First-principles data

rhombohedral AgFeO3 in R-3, rhombohedral; r²SCAN+U; Ag 4d projected DOS at the Fermi level (states/eV per Ag atom) 0.12; Fe 3d projected DOS at the Fermi level (states/eV per Fe atom) 0.085; O 2p projected DOS at the Fermi level (states/eV per O atom) 0.16